DFT results

## Ag substituting for one Al atom at a depth of 4.1 Å in Al/Co-terminated CoAl(110)
BEEF-vdW on rescaled rev-vdW-DF2 geometries results
remark: the same calculation in rev-vdW-DF2 missed its lab check on pure metals
substitution energy (Ag taken from solid Ag, Al returned to solid Al): 3.04 eV

## Sb in place of one Co atom in the top plane of the ferromagnetic Co(0001) surface
BEEF-vdW on rescaled rev-vdW-DF2 geometries results
remark: the same calculation in rev-vdW-DF2 missed its lab check on pure metals
substitution energy (Sb taken from gaseous SbH3 minus 3/2 H2, Co returned to ferromagnetic solid Co): -2.63 eV
segregation energy (from the like site 4.0 Å deep, negative if this site is favored): -2.07 eV

## single Ru-for-Ti substitution 4.6 Å deep in the Si/Ti-terminated C54-TiSi2(131) slab, indexed with a < b < c
rev-vdW-DF2 results
remark: this method missed its lab check on pure metals
substitution energy (Ru taken from solid Ru, Ti returned to solid Ti): 0.37 eV

## Si in place of one Nb atom in the top plane of the Nb(110) surface
rev-vdW-DF2 results
remark: this method missed its lab check on pure metals
substitution energy (Si taken from solid Si, Nb returned to solid Nb): -1.32 eV
segregation energy (from the like site 4.6 Å deep, negative if this site is favored): -0.22 eV

## Sb_W defect 4.4 Å below the W(110) surface
rev-vdW-DF2 results
remark: this method missed its lab check on pure metals
substitution energy (Sb taken from gaseous SbH3 minus 3/2 H2, W returned to solid W): 0.69 eV

## substitutional Zn at a top-layer Si site of the Si-terminated Mo3Si(110) surface
RPBE on rescaled rev-vdW-DF2 geometries results
remark: the same calculation in rev-vdW-DF2 missed its lab check on pure metals
substitution energy (Zn taken from solid Zn, Si returned to solid Si): 1.08 eV
segregation energy (from the like site 3.2 Å deep, negative if this site is favored): -0.08 eV

## Pt in place of one Co atom 4.3 Å below the Co/Si-terminated CoSi(100) surface
RPBE on rescaled rev-vdW-DF2 geometries results
remark: the same calculation in rev-vdW-DF2 missed its lab check on pure metals; the clean slab may be magnetic
substitution energy (Pt taken from solid Pt, Co returned to ferromagnetic solid Co): 0.53 eV

## Rh substituting for one Ni atom at a depth of 3.8 Å in Si-terminated NiSi2(111)
BEEF-vdW on rescaled rev-vdW-DF2 geometries results
remark: the same calculation in rev-vdW-DF2 missed its lab check on pure metals
substitution energy (Rh taken from solid Rh, Ni returned to ferromagnetic solid Ni): -0.57 eV

## Ga in place of one Si atom 0.4 Å below the Si-terminated NbSi2(10-12) surface
rev-vdW-DF2 results
remark: this method missed its lab check on pure metals
substitution energy (Ga taken from gaseous GaH3 minus 3/2 H2, Si returned to solid Si): -1.37 eV
segregation energy (from the like site 4.1 Å deep, negative if this site is favored): -0.42 eV

## In-doped stepped Ru(10-15) (one dopant atom on the Ru site 2.3 Å below the surface)
r2SCAN+rVV10 on rescaled rev-vdW-DF2 geometries results
remark: the same calculation in rev-vdW-DF2 missed its lab check on pure metals
substitution energy (In taken from gaseous InH3 minus 3/2 H2, Ru returned to solid Ru): -1.28 eV
segregation energy (from the like site 3.9 Å deep, negative if this site is favored): -0.02 eV

## Ru substituted at the W position in non-crystalline WN, arithmetic mean over sites
PBEsol on r2SCAN geometries results
remark: not checked against measurements; a learned potential made the glass
substitution energy (against bulk Ru and bulk W): 1.13 eV

## Ti in place of one Al atom 2.2 Å below the Al/Ir-terminated IrAl(110) surface
rev-vdW-DF2 results
remark: this method missed its lab check on pure metals
substitution energy (Ti taken from solid Ti, Al returned to solid Al): -0.32 eV
segregation energy (from the like site 4.4 Å deep, negative if this site is favored): -0.28 eV

## substitutional Al at a top-layer Si site of the Si-terminated PtSi(011) surface, lattice parameters b < a < c
rev-vdW-DF2 results
remark: this method missed its lab check on pure metals
substitution energy (Al taken from solid Al, Si returned to solid Si): -0.50 eV
segregation energy (from the like site 5.1 Å deep, negative if this site is favored): 0.34 eV

## substitutional Ga at a top-layer Al site of the Al-terminated RuAl(100) surface
rev-vdW-DF2 results
remark: this method missed its lab check on pure metals
substitution energy (Ga taken from gaseous GaH3 minus 3/2 H2, Al returned to solid Al): -1.12 eV
segregation energy (from the like site 5.8 Å deep, negative if this site is favored): -0.36 eV

## Ag-doped stepped Rh(211) (one dopant atom on the Rh site 2.2 Å below the surface)
BEEF-vdW on rescaled rev-vdW-DF2 geometries results
remark: the same calculation in rev-vdW-DF2 missed its lab check on pure metals
substitution energy (Ag taken from solid Ag, Rh returned to solid Rh): 0.97 eV
segregation energy (from the like site 4.5 Å deep, negative if this site is favored): -0.18 eV

## S in place of one Si atom 0.6 Å below the Ni-terminated δ-Ni2Si(100) surface, axes b < a < c, S relaxes off the site
RPBE on rescaled rev-vdW-DF2 geometries results
remark: the same calculation in rev-vdW-DF2 missed its lab check on pure metals; the clean slab may be magnetic
substitution energy (S taken from gaseous H2S minus H2, Si returned to solid Si): -0.11 eV

## Cu substituting for one Si atom at a depth of 2.1 Å in Sc-terminated ScSi(010), axes c < a < b
BEEF-vdW on rescaled rev-vdW-DF2 geometries results
remark: the same calculation in rev-vdW-DF2 missed its lab check on pure metals; run without spin, though it may be magnetic
substitution energy (Cu taken from solid Cu, Si returned to solid Si): 1.08 eV

## Ru in place of one Al atom 4.2 Å below the Al/Ni-terminated NiAl(110) surface
RPBE on rescaled rev-vdW-DF2 geometries results
remark: the same calculation in rev-vdW-DF2 missed its lab check on pure metals
substitution energy (Ru taken from solid Ru, Al returned to solid Al): 1.96 eV

## S in place of one Rh atom 4.3 Å below the Al/Rh-terminated RhAl(110) surface
rev-vdW-DF2 results
remark: this method missed its lab check on pure metals
substitution energy (S taken from gaseous H2S minus H2, Rh returned to solid Rh): 3.54 eV

## Si-terminated ZrSi2(021) slab with C substituted at one Si site 5.6 Å below the surface, axes c < a < b
r2SCAN+rVV10 on rescaled rev-vdW-DF2 geometries results
remark: the same calculation in rev-vdW-DF2 missed its lab check on pure metals
substitution energy (C taken from gaseous CH4 minus 2 H2, Si returned to solid Si): 3.08 eV

## Hf-substituted θ-CuAl2(001) (Al-terminated, one Al → Hf, site depth 2.3 Å)
RPBE on rescaled rev-vdW-DF2 geometries results
remark: the same calculation in rev-vdW-DF2 missed its lab check on pure metals
substitution energy (Hf taken from solid Hf, Al returned to solid Al): -0.15 eV
segregation energy (from the like site 4.7 Å deep, negative if this site is favored): 0.16 eV

## As substituting for one Ti atom at a depth of 1.3 Å in Al-terminated Al3Ti(110), As displaced from the lattice site after relaxation
RPBE on rescaled rev-vdW-DF2 geometries results
remark: the same calculation in rev-vdW-DF2 missed its lab check on pure metals
substitution energy (As taken from gaseous AsH3 minus 3/2 H2, Ti returned to solid Ti): 1.30 eV
segregation energy (from the like site 4.0 Å deep, negative if this site is favored): -0.11 eV

## P-doped stepped Ir(211) (one dopant atom on the Ir site 0.7 Å below the surface)
r2SCAN+rVV10 on rescaled rev-vdW-DF2 geometries results
remark: the same calculation in rev-vdW-DF2 missed its lab check on pure metals
substitution energy (P taken from gaseous PH3 minus 3/2 H2, Ir returned to solid Ir): -0.76 eV
segregation energy (from the like site 4.6 Å deep, negative if this site is favored): -2.06 eV

## single Cl-for-Si substitution 1.9 Å under the mixed Co–Si termination of CoSi2(110)
r2SCAN+rVV10 on rescaled rev-vdW-DF2 geometries results
remark: the same calculation in rev-vdW-DF2 missed its lab check on pure metals
substitution energy (Cl taken from gaseous HCl minus ½ H2, Si returned to solid Si): 3.74 eV
segregation energy (from the like site 3.8 Å deep, negative if this site is favored): 0.21 eV

## I in place of one Ni atom in the top plane of the ferromagnetic Ni(111) surface, I displaced from the lattice site after relaxation
r2SCAN+rVV10 on rescaled rev-vdW-DF2 geometries results
remark: the same calculation in rev-vdW-DF2 missed its lab check on pure metals
substitution energy (I taken from gaseous HI minus ½ H2, Ni returned to ferromagnetic solid Ni): -1.25 eV
segregation energy (from the like site 4.0 Å deep, negative if this site is favored): -3.94 eV

## B_Mo in MoSi2(110) (tetragonal, Mo/Si termination, site depth 2.3 Å), B displaced from the lattice site after relaxation
RPBE on rescaled rev-vdW-DF2 geometries results
remark: the same calculation in rev-vdW-DF2 missed its lab check on pure metals; metastable, as the impurity lies lower away from the site
substitution energy (B taken from gaseous BH3 minus 3/2 H2, Mo returned to solid Mo): 3.51 eV

## single In-for-Si substitution 2.5 Å under the mixed Ni–Si termination of NiSi(111), lattice parameters b < a < c
rev-vdW-DF2 results
remark: this method missed its lab check on pure metals
substitution energy (In taken from gaseous InH3 minus 3/2 H2, Si returned to solid Si): -0.82 eV
segregation energy (from the like site 4.9 Å deep, negative if this site is favored): -0.01 eV

## one In-for-Si substitution 0.5 Å deep in tetragonal WSi2(112) with Si termination
rev-vdW-DF2 results
remark: this method missed its lab check on pure metals
substitution energy (In taken from gaseous InH3 minus 3/2 H2, Si returned to solid Si): -1.80 eV
segregation energy (from the like site 4.4 Å deep, negative if this site is favored): -2.04 eV

## Sb_Ti defect 4.5 Å below the Ti(0001) surface
rev-vdW-DF2 results
remark: this method missed its lab check on pure metals; magnetic, but relaxed without spin
substitution energy (Sb taken from gaseous SbH3 minus 3/2 H2, Ti returned to solid Ti): -2.83 eV

## substitutional C at the Si site 4.2 Å below the Si-terminated (011) surface of MnP-type RhSi, lattice parameters b < a < c
BEEF-vdW on rescaled rev-vdW-DF2 geometries results
remark: the same calculation in rev-vdW-DF2 missed its lab check on pure metals
substitution energy (C taken from gaseous CH4 minus 2 H2, Si returned to solid Si): 5.05 eV

## Mo substituted at the Ta position in non-crystalline Ru50Ta50, arithmetic mean over sites
PBEsol on r2SCAN geometries results
remark: not checked against measurements; a learned potential made the glass; only 2 sites gave a value
substitution energy (against bulk Mo and bulk Ta): 0.51 eV

## B substituting for one Si atom at a depth of 3.4 Å in Si/Ti-terminated TiSi(210), axes b < c < a
RPBE on rescaled rev-vdW-DF2 geometries results
remark: the same calculation in rev-vdW-DF2 missed its lab check on pure metals
substitution energy (B taken from gaseous BH3 minus 3/2 H2, Si returned to solid Si): -0.41 eV
segregation energy (from the like site 5.0 Å deep, negative if this site is favored): -0.10 eV